Computed values

r2SCAN+rVV10 run on fivefold site on the (01-12) surface of GaF3, top Ga atom (originally bonded to 5 F) carrying 3 Cl (the surface has 3 F fewer), 2.01 nm² surface cell (remark: a state may be metastable) finished: Bader charge of the Ga atom = 1.88 e, total Bader charge of the ligands = -1.62 e, outward displacement of the Ga atom = 2.45 Å, length of the Ga atom's shortest bond to the surface = 1.86 Å, number of the Ga atom's remaining bonds to the surface = 2
r2SCAN meta-GGA run on Al3 N4 Y1 (Cm), Ga at the Al position, ordered compound, not a random alloy, Wyckoff site 2a, 4 × N at d_avg = 1.96 Å finished: Bader charge of the Ga atom (defect charge 0) = 1.55 e
r2SCAN meta-GGA run on Se1 Zn1, Ga at the Zn position finished: Bader charge of the Ga atom (defect charge +1) = 1.12 e
r2SCAN+rVV10 run on surface-fluorinated β-Ga2O3(010), 11.6 F nm⁻², top Ga atom (originally bonded to 3 F and 2 O) carrying 2 N2H4, 1.37 nm² surface cell (remark: a state may be metastable; the surface is metastable, as it has a lower form) finished: Bader charge of the Ga atom = 2.01 e, total Bader charge of the ligands = 0.41 e, outward displacement of the Ga atom = 0.20 Å, length of the Ga atom's shortest bond to the surface = 1.82 Å, number of the Ga atom's remaining bonds to the surface = 4
r2SCAN meta-GGA run on diamond cubic Si (Fd-3m), Ga on Si's site (remark: may be far off, from a poor partition) finished: Bader charge of the Ga atom (defect charge 0) = 0.16 e, Bader charge of the Ga atom (defect charge -1) = 0.16 e
r2SCAN meta-GGA run on alpha-quartz SiO2 (P3221), Ga on Si's site finished: Bader charge of the Ga atom (defect charge -1) = 2.04 e
r2SCAN meta-GGA run on Hf1 O4 Zr1 (Cmmm), Ga at the Zr position (remark: this charge state isn't settled) finished: Bader charge of the Ga atom (defect charge -3) = 1.14 e
r2SCAN+rVV10 run on 4H-SiC(000-1) with hydrogen surface termination, neutral Ga atom on Si's site, 0.98 nm² supercell (remark: a state is metallic, and so sensitive to the k-mesh; charges from the smooth valence density) finished: Bader charge of the Ga atom (in the second atomic layer) = 1.26 e, Bader charge of the Ga atom (in the fourth atomic layer) = 1.27 e, Bader charge of the Ga atom (in the sixth atomic layer) = 1.25 e
r2SCAN+rVV10 run on 1T-HfS2 (P-3m1), Ga at the Hf position finished: Bader charge of the Ga atom (defect charge +1) = 1.34 e, Bader charge of the Ga atom (defect charge -1) = 1.40 e
r2SCAN meta-GGA run on YAG (Y3Al5O12) (Ia-3d), Ga at the Al position, Wyckoff position 24d, coordinated by 4 O at an average distance of 1.77 Å finished: Bader charge of the Ga atom (defect charge 0) = 1.91 e
r2SCAN+rVV10 run on As1 In1, Ga at the In position finished: Bader charge of the Ga atom (defect charge 0) = 0.78 e
r2SCAN+rVV10 run on InP (001) (clean, 2x4 mixed-dimer reconstruction), neutral Ga atom on In's site, 2.77 nm² surface cell finished: Bader charge of the Ga atom (in the top atomic layer) = 0.34 e, Bader charge of the Ga atom (in the second atomic layer (a fourfold site next to one cation)) = 0.75 e, Bader charge of the Ga atom (in the second atomic layer (a fourfold site next to two cations)) = 0.34 e, Bader charge of the Ga atom (in the second atomic layer (a threefold site next to one cation)) = 0.51 e, Bader charge of the Ga atom (in the fourth atomic layer) = 0.92 e, Bader charge of the Ga atom (in the sixth atomic layer) = 0.93 e
r2SCAN+rVV10 run on clean (10-10) surface of InN, reaction Ga (adatom) + In (top layer) → Ga (top layer) + In (adatom) (incorporation of an adatom), 1.61 nm² surface cell finished: Bader charge of the Ga atom (as an adatom) = 0.57 e, Bader charge of the Ga atom (in the top layer) = 1.49 e
r2SCAN meta-GGA run on alpha-TeO2, Ga at the Te position finished: Bader charge of the Ga atom (defect charge -1) = 1.98 e, Bader charge of the Ga atom (defect charge -3) = 1.94 e
r2SCAN+rVV10 run on As2 Se3 (C2/m), Ga at the As position, Wyckoff letter i, multiplicity 4, bonded to 6 Se, mean bond length 2.68 Å finished: Bader charge of the Ga atom (defect charge 0) = 1.14 e, Bader charge of the Ga atom (defect charge -2) = 1.05 e
r2SCAN meta-GGA run on cubic CaF2, Ga at the Ca position (remark: this charge state isn't settled) finished: Bader charge of the Ga atom (defect charge +1) = 2.19 e, Bader charge of the Ga atom (defect charge -1) = 0.91 e, Bader charge of the Ga atom (defect charge -4) = -1.07 e